* amorphous InGaZnO4 of low density (4.75 g/cm³), In atom (bonded to 5 O; to 6 O without the defect; 3.00 Å from the defect) at interstitial H (charge -1; as a hydroxyl; nearest metals Ga at 2.4 Å, Zn at 2.5 Å, In at 2.5 Å, Zn at 3.0 Å and In at 3.0 Å): DFT-r2SCAN (remark: such values missed their lab check, which had only other elements; a learned potential made the glass; it may ionize in a larger cell; metals trap two of the electrons, and in HSE06 such forms are almost never as stable as charge +1) ¹¹⁵In quadrupolar coupling constant C_Q -351 MHz, quadrupole asymmetry parameter η 0.88
* amorphous In-Ga-Zn-O (In:Ga:Zn = 2:1:1), In atom (bonded to 6 O at 2.12 to 2.41 Å), melt-quench model no. 4, without defects: LAK on r2SCAN geometries (remark: such values missed their lab check, which had only other elements; a learned potential made the glass; the sign means little, as η is near 1) ¹¹⁵In quadrupolar coupling constant C_Q 132 MHz